Simulation summary

At the r²SCAN level, Br trapped at a vacancy of Hf in HfN [Fm-3m] (Br next to 6 N and 4 Hf) shows a Bader charge of Br of -0.61 e and a Bader volume of Br of 17.8 Å³. At the binary-encounter-Bethe (BEB) theory on Hartree-Fock orbitals with an ωB97M-V threshold level, gaseous Ru(EtCp)2 (name: bis(ethylcyclopentadienyl)ruthenium) (remark: not checked against measurements) shows an electron-impact ionization rate coefficient (Maxwellian electrons, kT = 2 eV) of 2.1e-15 m³/s. At the r2SCAN+rVV10 level, the band of the Si-H stretch of SiH bonded to Ge and two Si (one mode per cell) at the reacting site after the step PH3(g) → PH2* + H* (at two bonded surface atoms (bare Ge and bare Ge)) on otherwise H-covered Si(110) (1.3 nm² cell) (remark: the product may have lower forms) shows a harmonic wavenumber of 2147 cm-1, an anharmonic wavenumber (Morse estimate) of 2066 cm-1 and a harmonic wavenumber with D in place of H of 1544 cm-1. According to ωB97M-V/SMD//B3LYP-D4, the combined attack of HF(aq) and H3O⁺(aq) that cleaves the Si–N bond in silicon nitride modeled as the cluster Si(NHSiH3)(OH)2-NHSiH3 (3 further explicit waters, etchant at 1 mol/L, its parts already together, associative path) (remark: this method missed its lab check) has an electronic energy of the second intermediate relative to the separated reactants (adduct) of -106.1 kJ/mol, an electronic energy of the second transition state relative to the separated reactants (H transfer) of -91.4 kJ/mol and an electronic energy of the third intermediate relative to the separated reactants (adduct) of -132.9 kJ/mol.